* O atom in an interstitial position near the boundary between monoclinic HfO$_2$(001) and amorphous SiO$_2$, 0.3 Å into the monoclinic HfO2 from interface 2, bonded to 2 Si at charge +2, bonded to 2 Si at charge -2: HSE06 (remark: one site in one model; the defect moves or rebonds away from this site; its depth differs with its charge; this method missed its lab check) CTL (+2/+1) relative to the m-HfO$_2$ VBM 1.09 eV, (+2/+1) charge transition level below the CBM of monoclinic HfO$_2$ 4.59 eV, E$_t$ − E$_v$ (+2/+1), a-SiO$_2$ 1.70 eV, (+2/+1) charge transition level below the CBM of amorphous SiO$_2$ 5.77 eV, CTL (+1/0) relative to the m-HfO$_2$ VBM 1.47 eV, (+1/0) charge transition level below the CBM of monoclinic HfO$_2$ 4.21 eV